Simulation summary

interstitial H close to the interfaces between SiO$_2$ and both polar basal faces of 4H-SiC (model 3) (3.1 Å into the amorphous SiO$_2$ from interface 1, the Si face, (0001), of 4H-SiC against SiO$_2$, bonded to 1 O at charge +1, bonded to 1 Si at charge -1) was studied in HISS (remark: one site in one model; its rebonding leaves an atom further out short of a bond; the defect moves or rebonds away from this site; its depth differs with its charge; the same calculation in HSE06 missed its lab check), where its U_eff = E(q+1) + E(q−1) − 2E(q) at q = 0 equals -0.36 eV.